CaZrN₂ in R3̄m, (0001) biaxial strain, ε = +0.5% by PBEsol -> calculated smallest direct gap 1.022 eV